Simulation summary

crystal  space group  case  functional  E_strain [meV per atom]  avg. in-plane stress (+ = tension) [GPa]
Mn₃Sn₂  Pnma, #62  (001) plane strained biaxially by -2.25%  PET-OMat-S (machine-learned potential)  6.912  -2.884